{"formula": "bare Pd(111)", "case": "O atom (bonded to Ru, and to Pd of the surface; one of 3 alike) of intact adsorbed RuO4, coverage 0.95 per nm²", "xc": "r2SCAN+rVV10", "bond length O-Ru [Å]": 1.77, "bond length O-Pd (to the surface) [Å]": 2.03, "height above the adsorbate-free surface's top heavy atom [Å]": 2.1}
{"formula": "hydroxylated (001) face of monoclinic-phase HfO2 bearing 7.6 bridging OH groups per square nanometer", "case": "O atom (bonded to Ru, and to Hf of the surface) of intact adsorbed RuO4, surface concentration Γ = 0.95 nm⁻²", "xc": "r2SCAN+rVV10", "bond length O-Ru [Å]": 1.72, "bond length O-Hf (to the surface) [Å]": 2.38, "height above the adsorbate-free surface's top heavy atom [Å]": 1.1}